First-principles data

crystal	symmetry	functional	result
C5H6N3Br	P-1	r2SCAN+rVV10	elastic tensor component C44 3.9 GPa; elastic tensor component C55 4.0 GPa; elastic tensor component C66 6.9 GPa; elastic tensor component C14 0.2 GPa; elastic tensor component C15 0.2 GPa; elastic tensor component C16 -0.8 GPa
RbLiScBr5	C2/c	r2SCAN + spin-orbit coupling	SOC-induced valence-band spin splitting 0.00 meV; valence-band spin-splitting constant 0.00 eV Å; spin-orbit-induced spin splitting in the conduction band 0.00 meV; spin-splitting coefficient αCB 0.00 eV Å
Cs4ICl3	Cmmm	r2SCAN+rVV10	electron effective mass for density of states calculations 0.40 m_0; effective DOS Nc (T = 300 K) 6.3e+18 cm⁻³; spacing of the two lowest CBs 0.24 eV; valence-band hole effective mass 3.6 m_0; hole density-of-states effective mass 5.6 m_0; valence band effective density of states Nv at 300 K 3.3e+20 cm⁻³
Ca2Ni4SnSb3	P-4m2	r²SCAN	avg. Bader vol. (Ca) 14.2 Å³; avg. Bader vol. (Ni) 16.4 Å³; avg. Bader vol. (Sn) 22.9 Å³; avg. Bader vol. (Sb) 26.3 Å³